First-principles data

According to r2SCAN, SrInSn4 (Immm) has a crystallographic density Dx of 6.36 g cm⁻³, an energy above the convex hull of competing phases of 46 meV/atom, a cohesive energy per atom of 3.14 eV atom⁻¹ and a density of states at the Fermi energy of 0.38 per eV per atom.
At the r2SCAN level, Pb2Ta2O7 (Cmc21, #36) shows a net magnetic moment μ of 0.0 Bohr magnetons per atom.
According to r2SCAN, LiLa2O2(AsO4) (C2, #5) has a net magnetic moment μ of 0.0 Bohr magnetons per atom.
According to Boltzmann equation in r2SCAN, Cs2TlSc(BO3)2 (P21, #4) (temperature: 300) has a r2SCAN Boltzmann-equation mean phonon linewidth relative to frequency at 300 K of 12.64 %.